Calculated properties

bare RuAl(110), surface Al atom (bonded to 6 Ru and 4 Al, and to Ga of the adsorbate; 0.1 Å below the adsorbate-free surface's top heavy atom; one of 2 alike) beside reacted GaEt3 (split into C2H5Ga (on Al and Ru) and 2 × C2H5 (on Ru)), coverage 1.00 per nm² by PBEsol ΔSCF on r2SCAN+rVV10 geometries (remark: its lab check passed, but had no case like this; its calibration, in a metal, may not carry over; other products may be lower) => Al 2p3/2 BE (vs. EF, one-point calibration to experiment) 72.38 eV
F/a-Al2O3 at 7.2 F atoms nm⁻², surface Al atom (bonded to 2 F and 3 O, and to Cl of the adsorbate; 3.3 Å below the adsorbate-free surface's top heavy atom) beside intact adsorbed TiCl4, θ = 0.90 nm⁻² by PBEsol ΔSCF on r2SCAN+rVV10 geometries (remark: its lab check passed, but had no case like this; one small patch, and a learned potential made the glass; the surface is metastable, as it has a lower form; partly dissociated, with a bond stretched by over 18%; its calibration, in a metal, may not carry over; a bond of the surface opens) => Al 2p3/2 core-electron binding energy (CEBE) from the adsorbate-free substrate's vacuum level on a scale anchored to one measured line 81.31 eV
clean AlN(10-10) slab, surface Al atom (bonded to 3 N, and to O of the adsorbate; 0.1 Å above the adsorbate-free surface's top heavy atom) beside intact adsorbed CO2, θ = 1.08 nm⁻² by HSE06 ΔSCF on r2SCAN+rVV10 geometries (remark: its lab check passed, but had no case like this; its calibration, in a metal, may not carry over) => Al 2p3/2 core-electron binding energy (CEBE) from the adsorbate-free substrate's vacuum level on a scale anchored to one measured line 78.32 eV
clean NiAl(110) slab, surface Al atom (bonded to 6 Ni and 4 Al, and to O of the adsorbate; level with the adsorbate-free surface's top heavy atom; one of 2 alike) beside reacted H2O2 (split into 2 × OH (on Al and Ni)), θ = 1.08 nm⁻² by RPBE ΔSCF on r2SCAN+rVV10 geometries (remark: its lab check passed, but had no case like this; its calibration, in a metal, may not carry over; other products may be lower) => Al 2p3/2 BE (vs. EF, one-point calibration to experiment) 72.94 eV